DFT results

At the r2SCAN meta-GGA level, Sr2ZnPAs (Cmc2_1, no. 36) shows a bulk modulus of 49 GPa.
At the DFT (PBEsol) level, Zr substituting for Hf in MgHfPt2Bi2 (Fdd2) (1 in 4) shows a density of electronic states g(E) within roughly 0.4 eV on either side of the Fermi level of 0.146 states/eV per atom.
According to r²SCAN+SOC, ordered Zr0.75Ti0.25Pd3 (P-3m1, no. 164) has a V/N of 15.7 Å³ per atom.
At the BEEF-vdW level, Pt substituting for Ni (next to 4 Ir and 8 Ni) in IrNi6Cu (P4/mmm) (1 in 24) shows a density of electronic states g(E) within roughly 0.4 eV on either side of the Fermi level of 1.365 states/eV per atom, a near-EF spin polarization of -30.67 % and a largest on-site spin moment of 0.678 μB.
According to DFT (PBEsol), a (110)-cut slab of LiCl (about 12 Å thick, with copper in place of the outermost lithium) has an IP of 6.49 eV.
According to MVS, the (11-20) Ni3Ga2Al surface (P-3m1, no. 164) (8.1 Å thick film) has a WF of 4.84 eV.
According to HSE06 hybrid DFT, a neutral rhodium vacancy (site 2 of 3) in Rh3Cu (C2/m, no. 12) (32-atom supercell) has a density of electronic states g(E) within roughly 0.4 eV on either side of the Fermi level of 0.852 states/eV per atom.
At the HSE06 hybrid DFT level, the (100) NiAuSn2 surface (Pmmn, no. 59) (5.8 Å thick film) (remark: doubtful: it includes the strain energy of another functional's geometry) shows an E_surf of 0.72 J m⁻².
At the optB88-vdW level, the (001) PdNi2B surface (Cmcm, no. 63) (6.6 Å thick film) shows a density of electronic states g(E) within roughly 0.2 eV on either side of the Fermi level of 0.649 states/eV per atom.
At the DFT (PBEsol) level, a gadolinium-on-cadmium substitution in rocksalt CdO (1 out of 16) (remark: doubtful) shows a substitution energy of -5.51 eV.
According to HSE06 hybrid DFT, the (010) Ba3SiI2 surface (Fddd, no. 70) (3.5 Å thick film) has a calculated smallest direct gap of 0.944 eV.
At the HSE06 hybrid DFT level, SrB2S4 (P2/m) shows a unit-cell parameter a of 5.186 Å, a b-axis lattice constant of 10.27 Å and a c-axis length of 10.31 Å.
At the r²SCAN+D3(BJ) level, Sc2Pd3Al (P-3m1, no. 164) shows a formation energy per atom of -0.96 eV atom⁻¹.
At the r²SCAN+D3(BJ) level, the (11-20) surface of Ti6NO2 (P-31m) (7.7 Å film) shows a WF of 3.53 eV.
According to r2SCAN meta-GGA, the (100) Ba2Sr6Ca surface (C2/m, no. 12) (12.5 Å thick film) has an E_surf of 0.42 J m⁻².
According to WC, the (010) Li2TaO3 surface (C2/m, no. 12) (13.2 Å thick film) has a calculated smallest direct gap of 0.852 eV.
At the DFT-LDA level, a two-dimensional structure of InTe (R-3m, no. 166) (3L) shows an electron effective mass of 0.11 mₑ.
At the PET-MAD-S 1.6 (machine-learned potential) level, In4AlPAs4 (I-4m2) (remark: without LO-TO splitting) shows a highest optical phonon frequency at Γ of 358 1/cm.
At the HISS level, the (010) surface of MgCd2O3 (Cc) (10.4 Å film) shows an IP of 6.95 eV.
At the SG4 level, the (001) surface of CuSn2 (Pnma) (17.6 Å film) shows a density of electronic states g(E) within roughly 0.2 eV on either side of the Fermi level of 0.405 states/eV per atom.
At the Stillinger-Weber (force field) level, the (11-20) Zn3S2Se surface (P3m1, no. 156) (7.7 Å thick film) shows an E_surf of 1.09 J m⁻².
At the r2SCAN meta-GGA level, an aluminum-on-germanium substitution in Mg2Cu3Ge (R-3m, no. 166) (1 out of 4) shows a substitution energy of -0.51 eV.
According to r2SCAN meta-GGA, TiIn (Pmma, no. 51) (remark: doubtful) has a mean Fermi speed of 2.287 10⁵ m/s.
According to DFT (PBEsol), the (010) surface of FeNi5 (Cmmm) (20.8 Å film) has an E_surf of 2.59 J m⁻².
At the HISS level, the (110) Zr3ZnIn2 surface (P4/mmm, no. 123) (4.4 Å thick film) (remark: doubtful: it includes the strain energy of another functional's geometry) shows an E_surf of 1.55 J m⁻².
At the TM level, the (100) Cs2HfCl4Br2 surface (C2/m, no. 12) (6.4 Å thick film) (remark: doubtful: it includes the strain energy of another functional's geometry) shows an E_surf of 0.14 J m⁻².
At the r2SCAN meta-GGA level, a neutral bismuth vacancy (next to 6 Cu) in AuCu5Sn4Bi2 (P3m1, no. 156) (36-atom supercell) shows a mean radial shift ⟨Δr⟩ of the defect's first neighbours (negative if inward) of -0.033 Å and a greatest distance moved by any host atom of 0.103 Å.
At the DFT (PBEsol) level, As substituting for Al in YAlO3 (Pnma) (1 in 8) shows a calculated largest Eg near the Fermi energy of 3.639 eV and a calculated E_LUMO − E_HOMO of 3.639 eV.
At the r2SCAN meta-GGA level, a germanium-on-aluminum substitution (10-fold site) in δ-FeAl3Si2 (Pbcn, no. 60) (1 out of 12) (remark: doubtful) shows a density of electronic states g(E) within roughly 0.4 eV on either side of the Fermi level of 0.244 states/eV per atom.
According to DFT (PBEsol), NaLiH6Si4O12 (Cc) has an electron effective mass of 0.51 mₑ.
At the rev-vdW-DF2 level, a vanadium-on-titanium substitution in CdI2-type TiTe2 (1 out of 9) shows a density of electronic states g(E) within roughly 0.4 eV on either side of the Fermi level of 0.571 states/eV per atom, a near-EF spin polarization of 11.25 %, a total magnetic moment per cell of 1.475 μB and a largest on-site spin moment of 1.357 μB.
According to r2SCAN meta-GGA, the (110) TiIrZnGa surface (F-43m, no. 216) (6.5 Å thick film) has an average distance from each atom to its closest neighbor of 2.538 Å, a film thickness measured between the outermost atomic centers of 5.242 Å and a minimum atomic pair distance r_min of 2.484 Å.